Computed values

α-Al2O3 [R-3c], C on Al's site next to Zr on Al's site, in its lowest form at each charge / DFT-r2SCAN (remark: not checked against measurements) / lowest principal elastic dipole moment at charge +2 and E$_{F}$ = E$_{v}$ (positive sign: defect expands the lattice) 14.4 eV / intermediate principal value of the force dipole tensor (elastic dipole, positive for dilation of the crystal) in the +2 charge state, E$_{F}$ at the valence band top 14.4 eV / maximum principal elastic dipole, charge +2, E$_{F}$ − E$_{VBM}$ = 0 (positive for expansion) 36.3 eV
monoclinic HfO$_{2}$, tungsten–scandium complex (W$_{\mathrm{Hf}}$–Sc$_{\mathrm{Hf}}$), ground-state configuration in each charge state / DD-r2SCAN (remark: not checked against measurements) / lowest principal elastic dipole moment at charge +1 and E$_{F}$ = E$_{v}$ (positive sign: defect expands the lattice) -11.4 eV / intermediate principal value of the force dipole tensor (elastic dipole, positive for dilation of the crystal) in the +1 charge state, E$_{F}$ at the valence band top -7.9 eV / maximum principal elastic dipole, charge +1, E$_{F}$ − E$_{VBM}$ = 0 (positive for expansion) -5.5 eV
wurtzite ZnO [P6$_{3}$mc, hexagonal], rhodium at the zinc position, ground-state configuration in each charge state / DD-r2SCAN (remark: not checked against measurements) / lowest principal elastic dipole moment at charge +2 and E$_{F}$ = E$_{v}$ (positive sign: defect expands the lattice) 5.4 eV / intermediate principal value of the force dipole tensor (elastic dipole, positive for dilation of the crystal) in the +2 charge state, E$_{F}$ at the valence band top 9.4 eV / maximum principal elastic dipole, charge +2, E$_{F}$ − E$_{VBM}$ = 0 (positive for expansion) 14.9 eV
4H-SiC, carbon–boron complex (C$_{\mathrm{i}}$–B$_{\mathrm{Si}}$), ground-state configuration in each charge state / DFT-r2SCAN (remark: not checked against measurements) / lowest principal elastic dipole moment at charge +1 and E$_{F}$ = E$_{v}$ (positive sign: defect expands the lattice) -7.4 eV / intermediate principal value of the force dipole tensor (elastic dipole, positive for dilation of the crystal) in the +1 charge state, E$_{F}$ at the valence band top -4.3 eV / maximum principal elastic dipole, charge +1, E$_{F}$ − E$_{VBM}$ = 0 (positive for expansion) 21.6 eV
wurtzite GaN, iron–arsenic complex (Fe$_{\mathrm{Ga}}$–As$_{\mathrm{N}}$), ground-state configuration in each charge state / DFT-r2SCAN (remark: not checked against measurements) / lowest principal elastic dipole moment at charge +1 and E$_{F}$ = E$_{v}$ (positive sign: defect expands the lattice) 10.7 eV / intermediate principal value of the force dipole tensor (elastic dipole, positive for dilation of the crystal) in the +1 charge state, E$_{F}$ at the valence band top 23.5 eV / maximum principal elastic dipole, charge +1, E$_{F}$ − E$_{VBM}$ = 0 (positive for expansion) 23.5 eV
diamond cubic Si, sulfur–gold complex (S$_{\mathrm{Si}}$–Au$_{\mathrm{Si}}$), ground-state configuration in each charge state / DFT-HSE06 / lowest principal elastic dipole moment at charge -1 and E$_{F}$ = E$_{v}$ (positive sign: defect expands the lattice) 0.5 eV / intermediate principal value of the force dipole tensor (elastic dipole, positive for dilation of the crystal) in the -1 charge state, E$_{F}$ at the valence band top 1.4 eV / maximum principal elastic dipole, charge -1, E$_{F}$ − E$_{VBM}$ = 0 (positive for expansion) 1.4 eV
B1 MgO, vacancy–scandium complex (Va$_{\mathrm{O}}$–Sc$_{\mathrm{Mg}}$), ground-state configuration in each charge state / DD-r2SCAN (remark: the pair may not be bound; the supercell may bias an open shell's anisotropy; not checked against measurements) / lowest principal elastic dipole moment at charge +2 and E$_{F}$ = E$_{v}$ (positive sign: defect expands the lattice) 8.9 eV / intermediate principal value of the force dipole tensor (elastic dipole, positive for dilation of the crystal) in the +2 charge state, E$_{F}$ at the valence band top 9.7 eV / maximum principal elastic dipole, charge +2, E$_{F}$ − E$_{VBM}$ = 0 (positive for expansion) 9.7 eV
wurtzite AlN, calcium–boron complex (Ca$_{\mathrm{Al}}$–B$_{\mathrm{Al}}$), ground-state configuration in each charge state / DFT-r2SCAN (remark: not checked against measurements) / P$_{min}$ (q = 0), lowest principal value of the elastic dipole tensor P$_{ij}$ (P > 0 for expansion) 6.2 eV / intermediate eigenvalue of the elastic dipole tensor in charge state 0 (positive for lattice expansion) 6.9 eV / largest principal value of the elastic dipole tensor in charge state 0 (positive for lattice expansion) 20.0 eV